Calculated properties

crystal	case	theory	min. d(N–Ge), adsorbate N to surface Ge [Å]	largest Si-N bond length change upon adsorption [Å]	largest C-N bond length change upon adsorption [Å]	largest Si-H bond length change upon adsorption [Å]
SiH3(NMe2) adsorbed on bare Ge(111), with adatoms and rest atoms (2×2)	molecular adsorbate, areal density 0.60 nm⁻²	r2SCAN+rVV10	2.29	0.062	0.024	-0.010